SevenNet-0 (machine-learned potential) predicts that NbNi$_2$In (space group No. 123) has a bulk modulus B$_0$ of 191 GPa.
DFT (PBEsol) predicts that Mn3FeAl6 (space group Amm2) has a volume per atom of 12.6 Å^3/atom.
DFT (LDA) gives Zn$_2$SnSiAs$_2$P$_2$ (space group No. 1) a m$_e$* of 0.08 m₀.
DFT (LDA) gives Na$_2$Mg$_2$SbAs (space group No. 99) (superlattice with 1/1 periodicity) a m$_e$* of 0.12 m₀.
PET-OMat-S (machine-learned potential) gives Na$_6$Al$_2$As$_3$P (space group No. 8) a volume per atom of 24.4 Å^3/atom.
LAK gives tetragonal PtS (applied [110]–[001] shear of +1.5%) a calculated band gap of 0.91 eV. In the lab, PtS (tetragonal, B17, P42/mmc) shows a band gap of 0.64 eV (polycrystal, thermal gap, p-type).
DFT (PBEsol) gives CuPtF$_6$ (space group No. 148) a net spin moment of 0.12 μ_B/atom.
N12 gives LaPdSi (space group No. 194) a bulk modulus B$_0$ of 103 GPa.
DFT (PBEsol) predicts that CuPS$_3$ (space group No. 136) (at p = 6 GPa) (remark: doubtful) has a static k value of 11.3.
optPBE-vdW gives CaYCuSe$_3$ (space group No. 63) (remark: doubtful: it includes the strain energy of another functional's geometry) an E$_f$ of -1.57 eV per atom.
AM05 predicts that Rb$_2$Cu$_2$HfS$_4$ (space group No. 21) (remark: doubtful: it includes the strain energy of another functional's geometry) has an E$_f$ of -1.01 eV per atom.
DSH gives La$_3$YSc$_4$S$_{12}$ (space group No. 6) a calculated smallest direct gap of 3.377 eV.
CHGNet 0.3.0+D3(BJ) (machine-learned potential) predicts that Y$_2$Ge$_2$O$_7$ (space group No. 12) (-1% (001) biaxial strain) (remark: without LO-TO splitting) has a highest-frequency Γ mode without LO–TO splitting of 880 cm⁻¹.
LC-ωPBE predicts that Fr$_4$Br$_3$I (space group No. 65) has a bulk modulus B$_0$ of 10 GPa.
DFT (PBEsol) predicts that Mg$_3$ZnO$_4$ (space group No. 156) (-1% uniaxial strain parallel to [0001]) has a volume per atom of 11.8 Å^3/atom.
PET-OMat-S (machine-learned potential) predicts that ZnSnP$_2$ (space group No. 115) has a volume per atom of 23.2 Å^3/atom.
SevenNet-l3i5 (machine-learned potential) gives Pd$_4$Pt$_4$Ag (space group No. 139) an E$_f$ of -0.03 eV per atom.
hybrid DFT (HSE06) gives Ga$_2$AlP$_2$As (space group No. 164) (at p = 3 GPa) a DOS near E$_F$ (about ±0.2 eV) of 0.274 states/eV per atom.
MACE-MPA-0 (machine-learned potential) gives MgNi$_2$Al (space group No. 123) an E$_f$ of -0.43 eV per atom.
WC predicts that Li$_2$BaCaAs$_2$ (space group No. 164) has a m$_e$* of 0.38 m₀.
PBEsol+SOC predicts that MgY2Ag (space group Fm-3m) has an E$_f$ of -0.16 eV per atom.
hybrid DFT (HSE06) gives In2STe2 (space group Imm2) a calculated smallest direct gap of 1.912 eV.
DFT (PBEsol) predicts that IrPdCuGa (space group No. 216) (+1% (001) biaxial strain) has a lowest optical-branch frequency at the BZ center (negative for an imaginary mode) of 140.7 cm⁻¹.
DFT (r2SCAN) predicts that CuAl2-type In$_2$Cu (space group No. 140) has an a of 6.610 Å, a cell parameter along the c axis of 5.369 Å, a mass density of 8.302 g/cm3, an avg. NN distance r$_{NN}$ of 2.771 Å, a min. Cu–1NN distance of 2.684 Å and a largest Cu–ligand distance in the first coordination shell of 2.814 Å.